With r2SCAN, we obtain for rhombohedral K₄ZnAs₂ (R3̄m, #166) (under 1.5 GPa) a change in volume of -7.279 %.
With HSE06@PBE, we obtain for trigonal ordered Mg₀.₅Zn₀.₅S₀.₅Se₀.₅ (P3m1, #156) a calculated band gap of 2.7 eV.
Calculations on AlB2-type HfB₂ with LDA yield a density of states within about 0.2 eV of the Fermi level of 0.099 states/eV per atom, a shear modulus (Hill average) of 263.5 GPa, a Young's modulus (Hill average) of 600.7 GPa, an elastic constant C11 of 644.0 GPa, an elastic constant C12 of 76.33 GPa and an elastic constant C13 of 142.2 GPa. Measurements on HfB2 (P6/mmm) find a shear modulus of 236 GPa (hexagonal, average shear modulus) and a Young's modulus of 480 GPa (hexagonal).
With LDA, we obtain for In2AlP2As (I-4m2) a hole mass (harmonic mean over directions) of 0.161 m_e, a shear modulus (Hill average) of 35.39 GPa, a Young's modulus (Hill average) of 91.53 GPa, an elastic constant C11 of 130.4 GPa and an elastic constant C12 of 35.09 GPa.